Computed values

Mg2LaSnGe, slab cut parallel to the (100) plane, t ≈ 9 Å, outermost Mg atoms replaced with In by PBEsol (remark: doubtful) → electronic density of states near the Fermi level (within about 0.2 eV) 0.530 states/eV per atom
SrLa2Ag (110) surface in P4mm, #99, film thickness 10.6 Å by PBEsol → electronic density of states near the Fermi level (within about 0.2 eV) 1.180 states/eV per atom
Pt7Ag4 in C2/m, (100) surface, 8.9 Å film by r2SCAN+SOC → electronic density of states near the Fermi level (within about 0.2 eV) 0.877 states/eV per atom
Sc3Cu (010) surface in Immm, #71, film thickness 4.8 Å by r2SCAN → electronic density of states near the Fermi level (within about 0.2 eV) 2.011 states/eV per atom
MnNi2Al3 (110) surface in P4/mmm, #123, film thickness 5.9 Å by HSE12 → electronic density of states near the Fermi level (within about 0.2 eV) 0.257 states/eV per atom, spin polarisation of the electronic states near the Fermi level -17.39 %, largest on-site spin moment 4.091 Bohr magnetons
AuAg4In in C2/m, #12 by r2SCAN → electronic density of states near the Fermi level (within about 0.2 eV) 0.291 states/eV per atom
Y2CoAl4Ge2 (101) surface in I4/mmm, #139, film thickness 8.0 Å by r2SCAN+rVV10 → electronic density of states near the Fermi level (within about 0.2 eV) 0.577 states/eV per atom
CaY2Te3 (010) surface in Immm, #71, film thickness 12.2 Å by mBEEF → electronic density of states near the Fermi level (within about 0.2 eV) 0.511 states/eV per atom
HfZr2NbN4 in P4/mmm, #123 by PBEsol → electronic density of states near the Fermi level (within about 0.2 eV) 0.317 states/eV per atom, Voigt–Reuss–Hill shear modulus 162.3 GPa, modulus of elasticity (Hill average) 409.0 GPa, elastic modulus C11 502.4 GPa, elastic modulus C12 233.7 GPa, elastic modulus C13 120.3 GPa
Sc5Au4In (101) surface in P4/mmm, #123, film thickness 9.9 Å by r2SCAN+SOC → electronic density of states near the Fermi level (within about 0.2 eV) 0.761 states/eV per atom
Ni5GeAs2, slab cut parallel to the (001) plane, approximately 11 Å thick, indexed in the unit cell of the ordered structure by r2SCAN → electronic density of states near the Fermi level (within about 0.2 eV) 0.578 states/eV per atom
NbRu3Co2Al4 in P4mm, #99 by BEEF-vdW → electronic density of states near the Fermi level (within about 0.2 eV) 0.574 states/eV per atom
FePt4Zn (110) surface in P4/mmm, #123, film thickness 3.9 Å by HSE06 → electronic density of states near the Fermi level (within about 0.2 eV) 0.387 states/eV per atom, spin polarisation of the electronic states near the Fermi level -5.62 %, largest on-site spin moment 3.573 Bohr magnetons
La2Pd4P3 (100) surface in I-4m2, #119, film thickness 6.2 Å by mBEEF → electronic density of states near the Fermi level (within about 0.2 eV) 0.435 states/eV per atom
Nb2Si in I4/mcm, #140 by HSE12s → electronic density of states near the Fermi level (within about 0.2 eV) 0.529 states/eV per atom
IrPd2Te6 in P-31m, #162 by HSE06 → electronic density of states near the Fermi level (within about 0.2 eV) 0.271 states/eV per atom
CoNi5 in P4/mmm, (101) surface, 4.8 Å film by PBEsol → electronic density of states near the Fermi level (within about 0.2 eV) 1.594 states/eV per atom, spin polarisation of the electronic states near the Fermi level -78.72 %, largest on-site spin moment 1.882 Bohr magnetons
BaPtPdAl2 (110) surface in Cmme, #67, film thickness 4.5 Å by HISS (remark: doubtful) → electronic density of states near the Fermi level (within about 0.2 eV) 0.417 states/eV per atom
double perovskite Ca2FeReO6 (010) surface, film thickness 8.3 Å by LDA (remark: doubtful) → electronic density of states near the Fermi level (within about 0.2 eV) 0.331 states/eV per atom, spin polarisation of the electronic states near the Fermi level -68.43 %, largest on-site spin moment 3.318 Bohr magnetons
Pt2Ag in P-3m1, (10-11) surface, 13.6 Å film by r2SCAN → electronic density of states near the Fermi level (within about 0.2 eV) 0.948 states/eV per atom
Pd5Zn2Si (100) surface in Pbam, #55, film thickness 13.4 Å by PBEsol → electronic density of states near the Fermi level (within about 0.2 eV) 0.320 states/eV per atom
PtCu3 (111) surface in Pm-3m, #221, film thickness 8.5 Å by PBEsol (remark: doubtful) → electronic density of states near the Fermi level (within about 0.2 eV) 0.389 states/eV per atom
CuZn3Ga (100) surface in Cmcm, #63, film thickness 8.6 Å by r2SCAN (remark: doubtful) → electronic density of states near the Fermi level (within about 0.2 eV) 0.316 states/eV per atom
LaScNi2Ga2 in P-3m1, #164 by HSE12s → electronic density of states near the Fermi level (within about 0.2 eV) 0.774 states/eV per atom
V5W4Cr in P4/mmm, #123 by HSE12s → electronic density of states near the Fermi level (within about 0.2 eV) 0.763 states/eV per atom
half-Heusler ScPtSn (110) surface, film thickness 11.2 Å by HSE06 → electronic density of states near the Fermi level (within about 0.2 eV) 0.371 states/eV per atom
HfNb2Ga2 in P4/mbm, (100) surface, 17.5 Å film by HISS → electronic density of states near the Fermi level (within about 0.2 eV) 0.573 states/eV per atom
Zr4C2TeSe (11-20) surface in P-6m2, #187, film thickness 3.5 Å by LDA → electronic density of states near the Fermi level (within about 0.2 eV) 0.708 states/eV per atom
TiW3 in Immm, #71 by LDA → electronic density of states near the Fermi level (within about 0.2 eV) 0.719 states/eV per atom, mean Fermi speed 4.592 10⁵ m/s
beta-uranium sesquinitride (0001) surface, film thickness 5.7 Å by MS1 → electronic density of states near the Fermi level (within about 0.2 eV) 0.818 states/eV per atom, spin polarisation of the electronic states near the Fermi level 99.99 %, largest on-site spin moment 1.545 Bohr magnetons
Mg8LaSb6 (10-11) surface in R-3, #148, film thickness 13.3 Å by SCAN+rVV10 → electronic density of states near the Fermi level (within about 0.2 eV) 0.341 states/eV per atom
Sc3HfPd4 (11-20) surface in R-3m, #166, film thickness 9.3 Å by r2SCAN → electronic density of states near the Fermi level (within about 0.2 eV) 0.713 states/eV per atom